At the HSEsol level, trigonal AlB₃P₂As₂ (P3m1) ((0001) biaxial strain, ε∥ = +2%, ε⊥ = 0) (remark: doubtful) shows a calculated band gap of 0.21 eV.

At the HSE06 level, trigonal MgSrO₂ (P3₁21) (lattice parameters set to BaMgO₂ values) shows a calculated band gap of 4.33 eV.

At the WC level, tetragonal In₃PTe₂ (I4/mmm) shows a calculated band gap of 0.00 eV.

At the HSE06 level, monoclinic AlIn₂Sc₃N₆ (P2/m) shows a calculated band gap of 2.13 eV.

According to HSE06, monoclinic In₂ZnCu₂Se₄S (Cm) has a calculated band gap of 1.00 eV.

At the HSE12s level, rhombohedral AuMo₂C (R3m) shows a calculated band gap of 0.00 eV.

According to revTPSS, ScIn2AlO6 (C2/m) has a calculated band gap of 1.70 eV.

At the HSE06 level, rhombohedral In₄CdAs₄Se (R3m) shows a calculated band gap of 0.40 eV.

At the WC level, tetragonal Ga₂ZnMgSr (I4̄m2) (under 3 GPa pressure) shows a calculated band gap of 0.00 eV.

According to HSE06, trigonal Al₃ScN₄ (P3m1) ((0001) plane strained biaxially by -1%) has a calculated band gap of 4.17 eV.

At the revPBE0+SOC level, rhombohedral ScGa₅InP₇ (R3m) shows a calculated band gap of 2.37 eV.

At the PBEsol level, tetragonal Ni₂YGeP (I4mm) shows a calculated band gap of 0.00 eV.

At the SCAN level, tetragonal BiSr₂LiO (P4/mmm) (remark: doubtful: the gap is so narrow that the bands may be crossed or inverted) shows a calculated band gap of 0.02 eV.

At the PBE0-1/3 level, hexagonal BaKSb (P6₃/mmc) shows a calculated band gap of 1.80 eV.

At the HSE06 level, tetragonal AlGa₂BAs₄ (P4̄2m) shows a calculated band gap of 1.18 eV.

At the GFN1-xTB (tight binding) level, tetragonal B₇NP₆ (I4̄m2) (uniaxial strain ε = -1.2% along [001]) shows a calculated band gap of 2.10 eV.